{"compound": "RbNa2AgBr4", "space_group": "Cmcm", "method": "r²SCAN+rVV10", "energy above hull (E_hull) [meV/atom]": 35, "atomization energy per atom [eV atom⁻¹]": 3.00, "density [g/cm^3]": 3.93}
{"compound": "BaSr6Mg2", "space_group": "C2/m, monoclinic", "method": "DFT-r2SCAN", "C46 [GPa]": -0.7}
{"compound": "Ti2CuZn", "space_group": "Fm-3m, cubic", "method": "DFT-r2SCAN", "volume per atom [Å^3/atom]": 15}
{"compound": "Ti3TaRu4", "space_group": "Pmmm, orthorhombic", "method": "DFT-r2SCAN", "C44 [GPa]": 158, "C55 [GPa]": 98.8, "C66 [GPa]": 99.0}